{"compound": "In4GaP5", "space_group": "I-4, no. 82", "method": "DFT (PBEsol)", "transverse wave speed c_T in a polycrystalline solid [km s⁻¹]": 2.752, "elastic-constant Debye temperature T_D [K]": 315.6}
{"compound": "GeSn", "space_group": "Pmma, no. 51", "method": "r2SCAN meta-GGA", "transverse wave speed c_T in a polycrystalline solid [km s⁻¹]": 2.465, "elastic-constant Debye temperature T_D [K]": 265.4}
{"compound": "CuAgGa2S2Se2", "space_group": "P1, no. 1", "method": "DFT (PBEsol)", "transverse wave speed c_T in a polycrystalline solid [km s⁻¹]": 2.251, "elastic-constant Debye temperature T_D [K]": 272.0}
{"compound": "Ge3Sn3C2", "space_group": "Cm, no. 8", "method": "DFT (PBEsol)", "transverse wave speed c_T in a polycrystalline solid [km s⁻¹]": 2.565, "elastic-constant Debye temperature T_D [K]": 313.0}
{"compound": "TiCuZnGe", "space_group": "Pmmm", "method": "DFT (PBEsol)", "transverse wave speed c_T in a polycrystalline solid [km s⁻¹]": 3.151, "elastic-constant Debye temperature T_D [K]": 434.8}
{"compound": "Ba2SrZn3O6", "space_group": "C2", "method": "HISS", "transverse wave speed c_T in a polycrystalline solid [km s⁻¹]": 2.647, "elastic-constant Debye temperature T_D [K]": 350.2}
{"compound": "LuZnAl", "space_group": "Imma", "method": "DFT (PBEsol)", "transverse wave speed c_T in a polycrystalline solid [km s⁻¹]": 2.639, "elastic-constant Debye temperature T_D [K]": 331.5}
{"compound": "Mg2TeSe", "space_group": "P-4m2, no. 115", "method": "DFT (PBEsol)", "transverse wave speed c_T in a polycrystalline solid [km s⁻¹]": 1.911, "elastic-constant Debye temperature T_D [K]": 207.0}
{"compound": "Al6AsSb5", "space_group": "P3m1, no. 156", "method": "DFT (PBEsol)", "transverse wave speed c_T in a polycrystalline solid [km s⁻¹]": 2.688, "elastic-constant Debye temperature T_D [K]": 293.0}
{"compound": "BaSr5Ga6", "space_group": "Cm, no. 8", "method": "PET-OMAD-S (machine-learned potential)", "transverse wave speed c_T in a polycrystalline solid [km s⁻¹]": 2.552, "elastic-constant Debye temperature T_D [K]": 256.5}
{"compound": "InGa6N7", "space_group": "R3m, no. 160", "method": "DFT (PBEsol)", "transverse wave speed c_T in a polycrystalline solid [km s⁻¹]": 3.843, "elastic-constant Debye temperature T_D [K]": 557.6}
{"compound": "Ni9InSb2", "space_group": "P-3m1, no. 164", "method": "PET-OMat-S (machine-learned potential)", "transverse wave speed c_T in a polycrystalline solid [km s⁻¹]": 2.717, "elastic-constant Debye temperature T_D [K]": 386.2}